Formula	Case	Theory	Remark	Result
clean tungsten (110) surface	ordered monolayer of the phosphonic acid C18H39O3P (R-PO(OH)2 → RPO3* + H2, R = octadecyl), 4.04 molecules per square nanometre, with 2 in the computational cell	rev-vdW-DF2	-	number of gauche defects in the tails 0 per cell; mean count of surface attachment bonds 3 per molecule; mean d(O_mol–W_surf) 2.07 angstrom
wurtzite-structure AlN with 33.3% of its cation sites occupied by Y	(0001) growth plane, +3% biaxial strain, disorder represented by a single quasi-random Al32Y16N48 supercell	r2SCAN	the same calculation in r2SCAN+rVV10 missed its lab check	thickness-extensional coupling factor squared, k_t² 18.6 %